DFT results

r2SCAN with HSE06 band edges predicts that Mo at an interstitial site (Mo$_\text{i}$) in alpha-Ge (remark: an unsure finite-size correction; a lower state may be missing; this method missed its lab check on levels) has a ZPL position for electron capture by a center of charge +1 of 0.39 eV, a Franck–Condon shift for electron capture at charge +1 of 0.08 eV, an average phonon energy for electron capture in charge state +1 of 21 meV, a lower bound on the HR factor for electron capture at charge +1 of 3.8, a classical ΔE$_{b}$ for nonradiative electron capture at charge +1 of 0.29 eV and an emission linewidth at 300 K for electron capture by the +1 charge state of 0.16 eV.
hybrid DFT (HSE06) gives a substitutional N impurity at the S site (N$_\text{S}$) in hexagonal CdS (remark: not checked against measurements) a ZPL position for electron capture by a center of charge 0 of 1.64 eV, a Franck–Condon shift for electron capture at charge 0 of 0.56 eV, an average phonon energy for electron capture in charge state 0 of 27 meV, a lower bound on the HR factor for electron capture at charge 0 of 21.0, a classical ΔE$_{b}$ for nonradiative electron capture at charge 0 of 0.51 eV and an emission maximum assuming radiative electron capture by a center of charge 0 of 1.08 eV.
r2SCAN with HSE06 band edges predicts that interstitial Ni in 4H-SiC [P63mc] (remark: a lower state may be missing) has a ZPL position for electron capture by a center of charge +1 of 2.44 eV, a Franck–Condon shift for electron capture at charge +1 of 0.29 eV, an average phonon energy for electron capture in charge state +1 of 93 meV, a lower bound on the HR factor for electron capture at charge +1 of 3.1, a classical ΔE$_{b}$ for nonradiative electron capture at charge +1 of 4.06 eV and an emission linewidth at 300 K for electron capture by the +1 charge state of 0.39 eV.
DD-RSH-CAM gives Al at an interstitial site (Al$_\text{i}$) in alpha-Si$_{3}$N$_{4}$ [#159] (remark: a lower state may be missing; the guest may have taken a host atom's site; this method missed its lab check on levels) a ZPL for capture of a valence-band hole (initial charge state 0) of 4.03 eV, a lattice reorganization energy λ (h⁺ capture, initial q = 0) of 0.90 eV, a PL peak position for radiative hole capture by the 0 charge state of 3.13 eV and a spectral width of the emission at T = 300 K (h⁺ capture, initial q = 0) of 0.65 eV.
hybrid DFT (HSE06) gives interstitial Mn in anatase TiO2 [I41/amd] (remark: a lower state may be missing; this method missed its lab check on levels) a ZPL position for electron capture by a center of charge +4 of 2.27 eV, a Franck–Condon shift for electron capture at charge +4 of 1.42 eV, an average phonon energy for electron capture in charge state +4 of 74 meV, a lower bound on the HR factor for electron capture at charge +4 of 19.1, a classical ΔE$_{b}$ for nonradiative electron capture at charge +4 of 0.13 eV and an emission maximum assuming radiative electron capture by a center of charge +4 of 0.85 eV.
hybrid DFT (HSE06) predicts that a substitutional P impurity at the B site (P$_\text{B}$) in cubic BN (remark: a charge may not be stable) has a ZPL for capture of a valence-band hole (initial charge state +1) of 4.28 eV, a lattice reorganization energy λ (h⁺ capture, initial q = +1) of 1.49 eV, a mean phonon energy of the q → q + 1 hole-capture transition with q = +1 of 103 meV, a lower-bound estimate of the Huang–Rhys parameter S for hole trapping in charge state +1 of 14.5, a classical activation barrier to radiationless hole capture at a centre of charge +1 of 1.30 eV and a PL peak position for radiative hole capture by the +1 charge state of 2.79 eV.
r2SCAN with HSE06 band edges predicts that interstitial Cr in Ta3N5 [Cmcm] (remark: a lower state may be missing) has a ZPL position for electron capture by a center of charge +3 of 1.16 eV, a Franck–Condon shift for electron capture at charge +3 of 0.82 eV, an average phonon energy for electron capture in charge state +3 of 46 meV, a lower bound on the HR factor for electron capture at charge +3 of 17.7 and a classical ΔE$_{b}$ for nonradiative electron capture at charge +3 of 0.04 eV.
hybrid DFT (HSE06) predicts that Sb on Si's site in alpha-quartz SiO2 [P3221] (remark: this method missed its lab check on levels) has a ZPL for capture of a valence-band hole (initial charge state -1) of 3.96 eV, a lattice reorganization energy λ (h⁺ capture, initial q = -1) of 1.44 eV, a mean phonon energy of the q → q + 1 hole-capture transition with q = -1 of 79 meV, a PL peak position for radiative hole capture by the -1 charge state of 2.52 eV and a spectral width of the emission at T = 300 K (h⁺ capture, initial q = -1) of 0.83 eV.
hybrid DFT (HSE06) predicts that Al on Sn's site in rutile SnO2 [P42/mnm] (remark: a charge may not be stable; not checked against measurements) has a ZPL position for electron capture by a center of charge 0 of 2.11 eV, a Franck–Condon shift for electron capture at charge 0 of 1.19 eV, an average phonon energy for electron capture in charge state 0 of 56 meV, a lower bound on the HR factor for electron capture at charge 0 of 21.2, a classical ΔE$_{b}$ for nonradiative electron capture at charge 0 of 0.17 eV and an emission maximum assuming radiative electron capture by a center of charge 0 of 0.91 eV.
hybrid DFT (HSE06) predicts that a substitutional Mg impurity at the Al site (Mg$_\text{Al}$) in alpha-Al$_{2}$O$_{3}$ (remark: a lower state may be missing; not checked against measurements) has a ZPL position for electron capture by a center of charge 0 of 7.41 eV, a Franck–Condon shift for electron capture at charge 0 of 1.39 eV, an average phonon energy for electron capture in charge state 0 of 76 meV, a lower bound on the HR factor for electron capture at charge 0 of 18.4, a classical ΔE$_{b}$ for nonradiative electron capture at charge 0 of 6.53 eV and an emission maximum assuming radiative electron capture by a center of charge 0 of 6.02 eV.
r2SCAN with HSE06 band edges gives W on Al's site in ScAl7N8 [Cm] (an ordered alloy, on the 2a site with 4 N neighbours at a mean 1.91 Å) a ZPL position for electron capture by a center of charge +2 of 2.77 eV, a Franck–Condon shift for electron capture at charge +2 of 0.62 eV, an average phonon energy for electron capture in charge state +2 of 90 meV, a lower bound on the HR factor for electron capture at charge +2 of 6.8, a classical ΔE$_{b}$ for nonradiative electron capture at charge +2 of 1.86 eV and an emission linewidth at 300 K for electron capture by the +2 charge state of 0.57 eV.
r2SCAN+rVV10 with HSE06 band edges gives a substitutional Pd impurity at the Mo site (Pd$_\text{Mo}$) in molybdenite (MoS$_{2}$) [#194] (remark: a lower state may be missing) a ZPL position for electron capture by a center of charge 0 of 0.78 eV, a Franck–Condon shift for electron capture at charge 0 of 0.12 eV, an average phonon energy for electron capture in charge state 0 of 26 meV, a lower bound on the HR factor for electron capture at charge 0 of 4.5, a classical ΔE$_{b}$ for nonradiative electron capture at charge 0 of 0.95 eV and an emission linewidth at 300 K for electron capture by the 0 charge state of 0.19 eV.
r2SCAN with HSE06 band edges predicts that Ru at an interstitial site (Ru$_\text{i}$) in rhombohedral AlF$_{3}$ (remark: a lower state may be missing; an unsure finite-size correction; the guest may have taken a host atom's site) has a ZPL position for electron capture by a center of charge +3 of 7.04 eV, a Franck–Condon shift for electron capture at charge +3 of 1.38 eV and an emission linewidth at 300 K for electron capture by the +3 charge state of 0.70 eV.
DD-RSH-CAM gives Sr on Hf's site in HfO2 [Pca21] a ZPL position for electron capture by a center of charge -1 of 5.27 eV, a Franck–Condon shift for electron capture at charge -1 of 1.62 eV, an average phonon energy for electron capture in charge state -1 of 67 meV, a lower bound on the HR factor for electron capture at charge -1 of 24.1, a classical ΔE$_{b}$ for nonradiative electron capture at charge -1 of 2.05 eV and an emission maximum assuming radiative electron capture by a center of charge -1 of 3.65 eV.
DD-RSH-CAM predicts that a substitutional Y impurity at the Si site (Y$_\text{Si}$) in zinc-blende Ge$_{0.5}$Si$_{0.5}$ (remark: not converged with the cell's size; a charge may not be stable; this method missed its lab check on levels) has a ZPL position for electron capture by a center of charge 0 of 0.69 eV, a Franck–Condon shift for electron capture at charge 0 of 0.30 eV, an average phonon energy for electron capture in charge state 0 of 17 meV, a lower bound on the HR factor for electron capture at charge 0 of 17.6, a classical ΔE$_{b}$ for nonradiative electron capture at charge 0 of 0.13 eV and an emission maximum assuming radiative electron capture by a center of charge 0 of 0.39 eV.
r2SCAN+rVV10 with HSE06 band edges predicts that a substitutional B impurity at the Te site (B$_\text{Te}$) in sphalerite ZnTe has a ZPL position for electron capture by a center of charge -1 of 1.31 eV, a Franck–Condon shift for electron capture at charge -1 of 0.13 eV and an emission linewidth at 300 K for electron capture by the -1 charge state of 0.19 eV.